Simulation summary

We ran r2SCAN+rVV10 on rev-vdW-DF2 geometries on an ordered monolayer of the silanetriol C12H28O3Si (O-H* + R-Si(OH)3 → O-Si(OH)2R* + H2O, R = dodecyl) on Si(111), with one OH on each top Si atom (3.91 molecules per nm², 2 per cell) (remark: not checked against measurements; the silanes aren't cross-linked) and found that its reaction energy per molecule relative to the uncoated surface and gas-phase molecules (negative = favorable) is -1.77 eV.

We ran optB88-vdW//rev-vdW-DF2 on the reaction AlH3(N(CH3)3)* → AlH2(N(CH3)3)* + H* on Al/Ni-terminated NiAl(110) precovered with 3.0 Me-amd per nm² (1.64 nm² cell, Me-amd: N,N'-dimethylacetamidinate) (remark: the same calculation in rev-vdW-DF2 missed its lab check on clean surfaces' barriers; getting through the layer probably has a higher barrier; it binds differently on the clean surface; the clean surface's cell may differ in width) and found that its E_TS(covered) − E_TS(clean), both relative to the gas phase is 1.54 eV.

We ran HSE06 (relaxed in HSE06) on H interstitial in amorphous In-W-O (In:W = 14:1) (Fermi level at the conduction band minimum, against ½H2) (remark: a learned potential made the glass; not checked against measurements; single trapped electrons weren't searched, and may be lower in hybrids) and found that its σ(E_f) over sites, q = +1 is 0.23 eV and its standard deviation of the formation energy over sites in charge state -1 (only hydride configurations counted for charge -1) is 0.23 eV.

We ran r2SCAN meta-GGA on Cd substituting for Al at a mixed (a+c) threading dislocation in aluminum nitride [P63mc, No. 186] (Burgers vector 1/3⟨11-23⟩, line along [0001], glide plane (1-100), lowest core structure found, one defect per 10.0 Å of line) (remark: this method missed its lab check in Si; may not be converged with the cell's size) and found that its E_b to the dislocation (E_b > 0 attractive), E_F − E_VBM = 0.9 eV is 2.79 eV and its E_b to the dislocation (E_b > 0 attractive), E_F − E_VBM = 3.58 eV is 2.27 eV.

We ran ωB97M-V/SMD//B3LYP-D4 on the breaking of the Ti-O bond by HCl(aq) in titanium silicate modeled as the cluster TiF3-OSi(OH)3 (3 further explicit waters, etchant at 1 mol/L, its parts already together, a path on which the metal first binds the new group) (remark: this method missed its lab check; includes the metal's uptake of water; the metal may hold too few waters; forms with a further bridge, which can be much lower, were left out) and found that its electronic energy of the pre-reaction complex with respect to the separated reactants is -104.3 kJ/mol, its electronic energy of the first transition state (Ti-Cl bond formation) relative to the separated reactants is -67.7 kJ/mol, its electronic energy of intermediate I1 (bond retained, non-aqua ligand newly attached to the metal) measured from the separated-reactant limit is -99.4 kJ/mol, its electronic energy ΔE of the second TS (transfer of H) measured from the separated reactants is -83.6 kJ/mol, its relative electronic energy of intermediate 2 with the bond uncleaved and a new ligand other than water at the metal center (separated reactants = 0) is -90.7 kJ/mol and its electronic energy of the product complex relative to the isolated reactants is -97.9 kJ/mol.

We ran r2SCAN meta-GGA on a Ga atom (bonded to 4 O; 3.95 Å from the defect) at an O vacancy (charge +2; the missing O was bonded to 2 In and 2 Ga; nearest metals Ga at 1.7 Å, Ga at 2.2 Å, In at 2.5 Å, In at 2.9 Å and Ga at 3.1 Å) in amorphous In-Ga oxide (In:Ga = 1:5) (remark: such values missed their lab check; a learned potential made the glass; includes a lasting rearrangement of the glass) and found that its gallium-71 quadrupolar coupling C_Q is 25.0 MHz and its η_Q is 0.28.

When the gas-phase dissociative electron attachment e⁻ + GaCl2(iPr-amd) → GaCl(iPr-amd)⁻ + Cl (iPr-amd: N,N'-diisopropylacetamidinato) is calculated with ωB97M-V//ωB97X-D3(BJ) (remark: not checked against measurements), the thermochemical threshold E_th(0 K) is 2.67 eV.

When a free-standing 0.73 nm thick (110) film of Ni [Fm-3m] (6 atomic layers, 300 K, current along [001]) is calculated with RPBE on rescaled PBEsol geometries (remark: not checked against measurements), the ballistic-limit G/W (chemical potential shift Δμ = -0.2 eV) is 10.4 G₀/nm, the ballistic-limit G/W (chemical potential shift Δμ = -0.1 eV) is 11.5 G₀/nm, the ballistic-limit G/W (chemical potential shift Δμ = +0.1 eV) is 12.8 G₀/nm and the ballistic-limit G/W (chemical potential shift Δμ = +0.2 eV) is 11.6 G₀/nm.

We ran rev-vdW-DF2 on the dissociation step O2(a) → 2 O(a) over Ru(0001) with an adlayer of 9.8 CO per nm² (1.02 nm² cell) (remark: not checked against measurements) and found that its reaction energy for separately adsorbed reactants and products is -3.24 eV.

We ran LAK on r2SCAN geometries on an O atom (bonded to 1 Ga and 3 Zn at 1.87 to 2.10 Å) in In-Ga-Zn oxide (amorphous, 2:1:3 metal atomic ratio) (defect-free, quenched sample 3) (remark: such values missed their lab check; a learned potential made the glass) and found that its ¹⁷O C_Q is -2.55 MHz.

When the gas-phase ligand exchange RhHCl2 + SiH4 → RhH2Cl + SiH3Cl is calculated with ωB97M-V//ωB97X-D3(BJ) (remark: not checked against measurements), the heat of reaction ΔH at 298 K is -64.3 kJ/mol, the Gibbs free energy change for the reaction at 100 °C and 1 bar is -64.6 kJ/mol, the Gibbs free energy change for the reaction at 200 °C and 1 bar is -65.2 kJ/mol, the Gibbs free energy change for the reaction at 300 °C and 1 bar is -65.7 kJ/mol and the Gibbs free energy change for the reaction at 400 °C and 1 bar is -66.4 kJ/mol.

We ran HSE06 hybrid DFT on W on Hf's site next to interstitial H in HfZrO4 [Pc] (polar orthorhombic phase, Hf and Zr in alternate (001) planes, charge -1, spin 1, about C1 symmetry, nucleus: W with 1 H at 1.70 Å and 6 O at 2.05 to 2.20 Å, part of the defect and with the most spin) (remark: transition-metal guests' couplings missed their lab check; much of the isotropic part may be the PAW potential's error; the PAW potential made test molecules' isotropic parts too large; the orbital term is left out, and may be large; the isotropic part lacks core polarization; in a test radical the isotropic part was over 25% off the all-electron value) and found that its tungsten-183 isotropic HFCC is -157 MHz.

When diffusion of the interstitial B along the coincidence interface of tetragonal MoSi2(110) with Ta-terminated WC-type TaN(0001) (matched at 4:9 surface cells, rotated by 0.1°, TaN strained by 2.8% and 2.5%) is calculated with DFT (PBEsol) (remark: the same calculation in r2SCAN missed its lab check; an idealized interface), the ΔE_m ([-111]) is 1.82 eV, the in-plane migration barrier perpendicular to [-111] is 2.32 eV, the migration barrier along the easiest direction, referenced to bulk is -0.12 eV and the migration barrier in the easiest direction minus the bulk's, plus the segregation energy is -1.92 eV.

When the etch step COF2(g) → COF (on 1 O and 1 Ti) + F (on 1 Ti) (COF2 breaking its C-F bond) on bare anatase TiO2(001) (1.28 nm² cell) is calculated with RPBE//r2SCAN+rVV10 (remark: not checked against measurements; a barrierless path may exist; a higher saddle may lie on the way; the path starts from an adduct; the saddle covers only a later part of the step; the surface is metastable, as it has a lower form), the barrier height measured from the adsorbed state is 0.91 eV and the transition-state energy relative to the separated reactants is -0.63 eV.

When the point defect Pt_In in ordered In0.75Al0.25As [P-43m, No. 215] (an ordered alloy) is calculated with DD-RSH-CAM, the highest stable defect charge state is 1 e and the minimum stable charge state is -1 e.

We ran HSE06 ΔSCF on r2SCAN+rVV10 geometries on a W atom (in Cl3H3N2W; bonded to N and 3 Cl, and to N of the surface) of the adsorbed product of the step N-WCl4* + N2H4 → N-WCl3(NHNH2)* + HCl (earlier: WCl5 binds at N-H and loses Cl as HCl) on β-Si3N4 (0001) facet functionalized with NH2 at 6.0/nm² and NH at 6.0/nm² (coverage 0.67 per nm²) (remark: its lab check passed, but had no case like this; its calibration, in a metal, may not carry over; the product may have lower forms; about the mean of a spin-split line; less sure for a transition metal in a compound) and found that its BE(W 4f7/2) relative to E_vac of the surface prior to adsorption (single-line experimental calibration) is 37.27 eV.